{"formula": "C5H10N2O5", "sg": "No. 15", "xc": "DD-r2SCANH", "computed direct gap Eg,dir [eV]": 9.042}
{"formula": "Sr2LaTaO6", "sg": "R-3", "xc": "MS2", "computed direct gap Eg,dir [eV]": 4.237}